{"formula": "NaHClBr", "sg": "Cm, #8", "case": "(0 1 0) facet, film 4.4 angstroms in thickness", "xc": "r²SCAN", "slab thickness d between the centres of the outermost atoms [Å]": 2.679, "minimum atomic pair distance r_min [Å]": 1.437}
{"formula": "SiSn", "sg": "P-3m1, #164", "case": "(10-10) facet, H-terminated 3.7 Å slab", "xc": "DFT-LDA", "remark": "doubtful: it includes the strain energy of another functional's geometry", "surface formation energy with respect to the bulk and H2 molecules [J m-2]": 0.147}
{"formula": "Cr3Si-type Mo3Pt", "case": "point defect Li_Pt, 1 out of 8", "xc": "r2SCAN+SOC", "substitution energy E_sub [eV]": 1.65}
{"formula": "Ti2CrN3", "sg": "C2/m, #12", "xc": "HSE", "remark": "doubtful", "largest on-site spin moment [μ_B]": 2.589}
{"formula": "Si5Ge3Sn2", "sg": "Cm, #8", "xc": "rSCAN", "remark": "doubtful: it includes the strain energy of another functional's geometry", "E_form [eV per atom]": 0.07}
{"formula": "Ru5Rh3Co4", "sg": "P3m1, #156", "xc": "WC", "D(E) averaged from about 0.4 eV below to about 0.4 eV above EF [states/eV per atom]": 1.086, "spin polarization P close to the Fermi level [%]": -8.82, "largest on-site spin moment [μ_B]": 1.688}
{"formula": "LiNbTe2", "sg": "P63/mmc, #194", "xc": "HSE", "calculated widest DOS gap near the Fermi level EF [eV]": 0.857, "calculated HOMO-LUMO gap [eV]": 0.857}
{"formula": "Al5In3", "sg": "Amm2, #38", "xc": "vdW-DF3-opt1", "remark": "doubtful: it includes the strain energy of another functional's geometry", "ΔH_mix from the P63/mmc end members Al and In [meV per atom]": 142.0}
{"formula": "LaSi2TaO8", "sg": "I-4, #82", "case": "neutral point defect Ta_Si (site 2 of 2), 24-atom supercell, referenced to the pure elements", "xc": "vdW-DF-C09", "remark": "doubtful: it includes the strain energy of another functional's geometry", "formation enthalpy [eV]": 1.16}
{"formula": "LaCN2F", "sg": "P21/m", "xc": "SCAN+rVV10", "calculated minimum vertical band gap [eV]": 3.681}
{"formula": "Sc4CuC2Sb", "sg": "P-6m2", "case": "Ga substituting for Sb, 1 in 4", "xc": "optPBE-vdW", "D(E) averaged from about 0.4 eV below to about 0.4 eV above EF [states/eV per atom]": 0.503}
{"formula": "Y3PdZn3Si2", "sg": "P-62m, #189", "case": "(10-10) facet, film 11.7 angstroms in thickness", "xc": "GGA-PBEsol", "surface energy σ [J m-2]": 1.57}
{"formula": "MgZr3Pt2PdAl2", "sg": "Amm2, #38", "case": "(0 1 0) facet, film 12.4 angstroms in thickness", "xc": "r2SCAN+SOC", "surface energy σ [J m-2]": 2.15}
{"formula": "Nb5CrCN5", "sg": "Pm, #6", "case": "point defect Ta_Nb (site 2 of 5), 1 out of 10", "xc": "r²SCAN", "remark": "not the ground state", "substitution energy E_sub [eV]": 0.10}
{"formula": "SrMgHfPt2", "sg": "I-4m2, #119", "case": "(1 0 0) facet, film 8.7 angstroms in thickness", "xc": "HISS+SOC", "remark": "doubtful: it includes the strain energy of another functional's geometry", "surface energy σ [J m-2]": 1.21}
{"formula": "defect stannite zinc selenogallate", "case": "point defect Ge_Ga, 1 out of 10", "xc": "r2SCAN+D3(BJ)-ATM", "total spin magnetic moment of the cell [μ_B]": 0.998, "largest on-site spin moment [μ_B]": 0.155}